DFT results

Formula & Symmetry & Theory & Result \\
\hline
Mn₂P₂Zr & I4/mmm, #139 & r²SCAN & 11 component of the elastic stiffness tensor in Voigt notation 273 GPa; 12 component of the elastic stiffness tensor in Voigt notation 91.0 GPa; 13 component of the elastic stiffness tensor in Voigt notation 91.4 GPa; 33 component of the elastic stiffness tensor in Voigt notation 161 GPa; 44 component of the elastic stiffness tensor in Voigt notation 81.0 GPa; 66 component of the elastic stiffness tensor in Voigt notation 116 GPa \\
AgIn₄ & I4/m, #87 & r²SCAN & 11 component of the elastic stiffness tensor in Voigt notation 53.5 GPa; 12 component of the elastic stiffness tensor in Voigt notation 44.3 GPa; 13 component of the elastic stiffness tensor in Voigt notation 48.7 GPa; 33 component of the elastic stiffness tensor in Voigt notation 47.1 GPa; 44 component of the elastic stiffness tensor in Voigt notation 3.0 GPa; 66 component of the elastic stiffness tensor in Voigt notation 1.7 GPa \\
NaO₅PTe & P1̄, #2 & r²SCAN & 24 component of the elastic stiffness tensor in Voigt notation 11.1 GPa; 25 component of the elastic stiffness tensor in Voigt notation 6.0 GPa; 26 component of the elastic stiffness tensor in Voigt notation -43.5 GPa; 34 component of the elastic stiffness tensor in Voigt notation 15.0 GPa; 35 component of the elastic stiffness tensor in Voigt notation 23.3 GPa; 36 component of the elastic stiffness tensor in Voigt notation 11.3 GPa \\
Cu₂Ga₄Ti₃ & C2/m, #12 & r²SCAN & 46 component of the elastic stiffness tensor in Voigt notation 2.3 GPa \\
C₆H₈Cu₂Mo₃N₆O₁₀ & P1̄, #2 & r2SCAN+rVV10 & 44 component of the elastic stiffness tensor in Voigt notation 8.9 GPa; 55 component of the elastic stiffness tensor in Voigt notation 15.2 GPa; 66 component of the elastic stiffness tensor in Voigt notation 18.1 GPa; 14 component of the elastic stiffness tensor in Voigt notation 0.5 GPa; 15 component of the elastic stiffness tensor in Voigt notation -6.6 GPa; 16 component of the elastic stiffness tensor in Voigt notation -0.3 GPa \\
Al₂SnV₆ & C2/m, #12 & r²SCAN & 46 component of the elastic stiffness tensor in Voigt notation -4.2 GPa \\
CuIr₂Zn & C2/m, #12 & r²SCAN & 11 component of the elastic stiffness tensor in Voigt notation 389 GPa; 12 component of the elastic stiffness tensor in Voigt notation 144 GPa; 13 component of the elastic stiffness tensor in Voigt notation 181 GPa; 22 component of the elastic stiffness tensor in Voigt notation 413 GPa; 23 component of the elastic stiffness tensor in Voigt notation 203 GPa; 33 component of the elastic stiffness tensor in Voigt notation 373 GPa \\
SrB2S4 & Cc & r²SCAN & 44 component of the elastic stiffness tensor in Voigt notation 28.8 GPa; 55 component of the elastic stiffness tensor in Voigt notation 23.4 GPa; 66 component of the elastic stiffness tensor in Voigt notation 16.7 GPa; 15 component of the elastic stiffness tensor in Voigt notation -5.7 GPa; 25 component of the elastic stiffness tensor in Voigt notation -3.2 GPa; 35 component of the elastic stiffness tensor in Voigt notation -25.8 GPa \\